First-principles data

[HSE06-D3(BJ)//r2SCAN+rVV10] otherwise H-covered Si(110), reaction SiCl3* + H* → SiCl2* + HCl(g) (elimination from an adsorbed fragment; the group's Cl leaves with the other site's H, and its Si atom bonds to that site) at two bonded surface atoms (Si-SiCl3 and Si-H), 1.25 nm² cell (remark: not checked against measurements): energy of the separated products relative to the initial state = 2.48 eV, reaction energy (to the adsorbed products, before desorption) = 2.28 eV, desorption energy E_des of the gaseous product = 0.20 eV
[RPBE//rev-vdW-DF2] dissociation of adsorbed N2 into 2 adsorbed N atoms on Rh(211) (remark: not checked against measurements): ΔEr (each adsorbed species calculated separately) = 0.02 eV
[rev-vdW-DF2] the reaction MoO2Cl2* + Si* → MoO2Cl* + SiCl* on Mo(110) (remark: this method puts whole depositions too far uphill): ΔEr (each adsorbed species calculated separately) = 0.48 eV
[rev-vdW-DF2] the reaction CH3C(CH2)NC(CH3)NCCH2* → CH2C(CH2)NC(CH3)NCCH2* + H* on Ni-terminated δ-Ni2Si(100) (axes b < a < c) (remark: not checked against measurements): ΔEr (each adsorbed species calculated separately) = 0.27 eV
[rev-vdW-DF2] N loss from CH3N* to give CH3* and N* on Si-terminated C49-TiSi2(021) (a axis shortest, b axis longest) (remark: not checked against measurements): ΔEr (each adsorbed species calculated separately) = -0.73 eV
[RPBE//rev-vdW-DF2] the reaction CH3C(O)NCH* → CH3C(O)NC* + H* on Ru(0001) (remark: not checked against measurements): ΔEr (each adsorbed species calculated separately) = -0.44 eV
[r2SCAN+rVV10] amorphous Si3N4 with 4.3 NH2 and 4.3 NH per nm², reaction [C2F3O2]* + Hf(NMe2)4 → NMe2* + [C2F3O2]Hf(NMe2)3 (Hf(NMe2)4 = tetrakis(dimethylamido)hafnium) at a full inhibitor layer of CF3COOH (bound by CF3COOH + NH2* → C2O2F3* + NH3; 3.4 per nm²), 1.16 nm² cell (remark: not checked against measurements; its edge-sharing tetrahedra may be unusually reactive; one patch of a glass that a learned potential made; the slab has a lower form): reaction energy before product desorption, relative to the separated reactants = -1.45 eV, reaction energy including product desorption, relative to the separated reactants = -0.96 eV
[r2SCAN on r2SCAN+rVV10 geometries] Si28B24N54C8H10 model of amorphous SiBCN with 8 at.% hydrogen, reaction Si-C + H2 → Si-H + H-C of one molecule with one Si-C bond, single typical site: bond length 1.9 Å, Si under attack with 3 N and 1 C neighbors, departing C with 2 B and 2 Si neighbors and angles to the bond of 99°, 107° and 119° (remark: the same calculation in r2SCAN+rVV10 missed its lab check on reaction energies; the glass is a bond-switching model; this glass's gap and easiest reactions may be those of defects): E(product) − E(empty glass) − E(free molecule) = 0.77 eV
[optB88-vdW//rev-vdW-DF2] SiF2N(CH3)2(ads) → N(CH3)2(ads) + SiF2(ads) on RhSi(011) with Si termination, MnP structure type, axes b < a < c (remark: not checked against measurements): ΔEr (each adsorbed species calculated separately) = 0.42 eV
[rev-vdW-DF2] SiCl2* decomposition to SiCl* + Cl* over Ni/Si-terminated NiSi(111) with 13.0 atoms/nm² of predeposited silicon, slab area 1.16 × 10⁻¹⁴ cm² per cell (remark: not checked against measurements): ΔEr (each adsorbed species calculated separately) = -0.21 eV
[r2SCAN+rVV10] amorphous Ta3N5 network, reaction Ta-N + HF → Ta-F + H-N of one molecule with one Ta-N bond, one bond chosen for a low-lying TS, d(Ta–N) = 2.08 Å, ∠Ta–N–Ta = 90° and 100° from this bond, 6 N on the attacked Ta, 3 Ta on the leaving N (remark: this method missed its lab check on reaction energies; a learned potential made the glass; the search is unsure in glasses with a metal; the molecule falls apart with no barrier; the attacked bond doesn't fully break): E(product) − E(empty glass) − E(free molecule) = -1.34 eV
[optB88-vdW//rev-vdW-DF2] the reaction SiCl2F* → SiClF* + Cl* on Si-terminated hexagonal MoSi2(10-11) (remark: not checked against measurements): ΔEr (each adsorbed species calculated separately) = -0.66 eV
[RPBE//rev-vdW-DF2] breakdown of Ir(CH2CHCH2)3 already adsorbed on iridium (111) into Ir(CH2CHCH2)2* and CH2CHCH2* (remark: this method puts whole depositions too far uphill): ΔEr (each adsorbed species calculated separately) = -2.20 eV
[rev-vdW-DF2 on r2SCAN+rVV10 geometries] a-SiO2 after densification, reaction Si-O + H2O → Si-OH + H-O of one molecule with one Si-O bond, attack on the Si of an SiO4 unit at one 1.65 Å bond chosen for a low saddle point, leaving O shared by 2 Si with a bridging angle of 123° (remark: the same calculation in r2SCAN+rVV10 missed its lab check on reaction energies; the glass is a bond-switching model): E(product) − E(empty glass) − E(free molecule) = -0.58 eV
[r2SCAN+rVV10//rev-vdW-DF2] reaction NbCp(CO)* → Nb(CO)* + (Cp)* on Si-terminated NbSi2(10-12) (remark: this method puts whole depositions too far uphill; the surface itself rearranges): ΔEr (each adsorbed species calculated separately) = 1.43 eV
[HSE06-D3(BJ)//r2SCAN+rVV10] a-Al2O3 with an OH site density of 7.2 sites/nm², reaction O-H* + Mo(NtBu)2(NMe2)2 → O-Mo(NtBu)2(NMe2)* + HNMe2 (Mo(NtBu)2(NMe2)2 = bis(tert-butylimido)bis(dimethylamido)molybdenum) at a full inhibitor layer of acetylacetone (enol) (bound by Hacac + OH* → C5H7O2* + H2O; 3.6 per nm²), 1.11 nm² of surface per supercell (remark: not checked against measurements; a surface atom is drawn up, over an unknown barrier; one patch of a glass that a learned potential made; the slab has a lower form): reaction energy before product desorption, relative to the separated reactants = 0.36 eV, reaction energy including product desorption, relative to the separated reactants = -0.18 eV
[rev-vdW-DF2//r2SCAN+rVV10] bare WC(0001), ending in W, reaction SiMe3(NMe2) → SiMe3* + NMe2* (SiMe3(NMe2) = (dimethylamino)trimethylsilane), 0.88 nm² of surface per supercell (remark: not checked against measurements): reaction energy from the separated reactants to the adsorbed products, with the surface annealed = -2.15 eV
[r2SCAN+rVV10//rev-vdW-DF2] CH3C(CH)NCHCHNC(CH)CH3(ads) → CH3C(CH)NCHCHN(ads) + CH3CCH(ads) on mixed-terminated (Al/Ni) NiAl(110) (remark: not checked against measurements): ΔEr (each adsorbed species calculated separately) = -0.50 eV
[optB88-vdW//rev-vdW-DF2] dissociation of Al(N(CH3)2)Cl* into Al(N(CH3)2)* and Cl* on Al/Ir-terminated IrAl(110) (remark: this method puts whole depositions too far uphill): ΔEr (each adsorbed species calculated separately) = 0.80 eV
[HSE06-D3(BJ)//r2SCAN+rVV10] otherwise clean GaN(10-10), reaction Cl* + H* → HCl(g) (recombinative desorption) at two top atoms that surface each other across a trough (Ga-Cl and N-H), 1.32 nm² cell (remark: not checked against measurements): E_rxn to fully separated products = 2.95 eV
[rev-vdW-DF2] breakdown of CH2C(O)N already adsorbed on copper (111) into CH2* and NCO* (remark: not checked against measurements): ΔEr (each adsorbed species calculated separately) = -0.20 eV
[PBE0-D3(BJ) on r2SCAN+rVV10 geometries] amorphous SrTiO3 network, reaction Sr-O + H2O → Sr-OH + H-O of one molecule with one Sr-O bond, for cleavage of one typical Sr–O bond of length 2.59 Å, Sr center bound to 7 O, departing O bound to 1 Ti and 3 Sr, angles at O of 106°, 110° and 118° to the bond (remark: the same calculation in r2SCAN+rVV10 missed its lab check on reaction energies; a learned potential made the glass; other bonds change too; the search is unsure in glasses with a metal; the attacked bond doesn't fully break): E(product) − E(empty glass) − E(free molecule) = 0.06 eV
[optB88-vdW//rev-vdW-DF2] CH2CCHCHCHCHCHCH(ads) → CHCHCHCHCHCHCCH(ads) + H(ads) on Al-terminated θ-phase CuAl2(001) (remark: not checked against measurements): ΔEr (each adsorbed species calculated separately) = 0.25 eV
[r2SCAN+rVV10//rev-vdW-DF2] the reaction SiH* → H* + Si* on Co/Si-terminated CoSi(100) (remark: not checked against measurements; the slab's lower magnetic state isn't used): ΔEr (each adsorbed species calculated separately) = -0.05 eV
[rev-vdW-DF2//r2SCAN+rVV10] amorphous HfO2 with 6.7 OH per nm², reaction O-H* + Ru(EtCp)2 → O-Ru(EtCp)* + EtCpH (Ru(EtCp)2 = bis(ethylcyclopentadienyl)ruthenium) at a full inhibitor layer of acetylacetone (enol) (bound by Hacac + OH* → C5H7O2* + H2O; 3.3 per nm²), less one molecule per cell,, 1.19 nm² cell (remark: not checked against measurements; one patch of a glass that a learned potential made; the separated products may be too high): reaction energy including product desorption, relative to the separated reactants = 1.29 eV
[r2SCAN+rVV10] clean (110) facet of W, reaction Mo(NtBu)2(NMe2)2 → Mo(NtBu)2(NMe2)* + NMe2* (Mo(NtBu)2(NMe2)2 = bis(tert-butylimido)bis(dimethylamido)molybdenum), 1.48 nm² of surface per supercell (remark: not checked against measurements): reaction energy before product desorption, relative to the separated reactants = -6.08 eV
[r2SCAN on r2SCAN+rVV10 geometries] amorphous Zr2Al2O7, reaction Zr-O + HF → Zr-F + H-O of one molecule with one Zr-O bond, at one 2.38 Å bond picked as typical, with the attacked Zr bonded to 7 O, and the leaving O to 1 Al and 3 Zr at angles of 87°, 90° and 129° to the bond (remark: the same calculation in r2SCAN+rVV10 missed its lab check on reaction energies; a learned potential made the glass; other bonds change too; the search is unsure in glasses with a metal; the molecule splits at another bond first): E(product) − E(empty glass) − E(free molecule) = 0.15 eV
[RPBE//r2SCAN+rVV10] pristine (100) surface of TiN, reaction WCl5 → WCl4* + Cl*, 1.16 nm² of surface per supercell (remark: not checked against measurements): reaction energy before product desorption, relative to the separated reactants = -3.17 eV
[r2SCAN+rVV10//rev-vdW-DF2] Al(CH3)Cl2(a) → AlCl2(a) + CH3(a) at the Al-terminated Al3Ti(110) surface (remark: this method puts whole depositions too far uphill): ΔEr (each adsorbed species calculated separately) = 0.44 eV
[r2SCAN+rVV10//rev-vdW-DF2] COOH_ad → CO2_ad + H_ad on Al-terminated γ-TiAl (110) (remark: not checked against measurements; the slab's lower magnetic state isn't used): ΔEr (each adsorbed species calculated separately) = -1.06 eV